Simulation summary

Compound & Symmetry & Theory & Remark & Energy relative to the P63/m phase [meV atom⁻¹] \\
\hline
willemite-II silicon nitride & I$\bar{4}$3d & GGA-PBEsol & doubtful: it includes the strain energy of another functional's geometry & 84.20 \\